DD-r²SCANH with spin-orbit coupling predicts that tetragonal LiCuAl₂S₄ (I-4, No. 82) has a theoretical band gap of 4.2 eV. HSEsol gives Ba15CuSn8Te24 (P1) a theoretical band gap of 0.3 eV. HSE06 hybrid DFT gives CuZnGaSe3 (Cm) a theoretical band gap of 1.2 eV. HSE06 hybrid DFT gives triclinic MgAuF₅ (P-1, No. 2) a theoretical band gap of 4.5 eV. HSE06 hybrid DFT gives monoclinic MgGa₂SnN₄ (Pc, No. 7) a theoretical band gap of 2.6 eV. TASK gives tetragonal ZnBeSi₂N₄ (I-4, No. 82) a theoretical band gap of 4.7 eV. HSE06 hybrid DFT gives K3(SH)S (P21/c) a theoretical band gap of 2.8 eV. HSE06 hybrid DFT predicts that monoclinic ZnPSeS₂ (C2/m, No. 12) has a theoretical band gap of 2.8 eV. r²SCAN+U gives monoclinic Cu₄Al₇SbO₁₆ (P2/m, No. 10) a theoretical band gap of 0.0 eV. HSE06 hybrid DFT gives orthorhombic Ca₃In₂O₆ (Pmc2₁, No. 26) a theoretical band gap of 3.8 eV. DD-RSH-CAM gives LiSiBO4 (I-4) a theoretical band gap of 11.3 eV. r2SCAN meta-GGA gives hexagonal PrIr₃B₂ (P6/mmm, No. 191) (remark: 4f levels left out) a theoretical band gap of 0.0 eV. HSE06 hybrid DFT gives Rh3TlSnS2 (R-3m) a theoretical band gap of 0.4 eV. In experiments on Mg3V2O8 (Cmce), the optical gap is 3.85 eV (fundamental absorption boundary, optical absorption). HSE06 hybrid DFT gives rhombohedral Mg₃V₂O₈ (R-3m, No. 166) a theoretical band gap of 5.0 eV. an optimally tuned hybrid with spin-orbit coupling gives pyrochlore Y₂Ti₂O₇ (Fd-3m, No. 227) a theoretical band gap of 4.8 eV. r2SCAN meta-GGA gives hexagonal Rh₆CdSi₃As (P-6m2, No. 187) a theoretical band gap of 0.0 eV.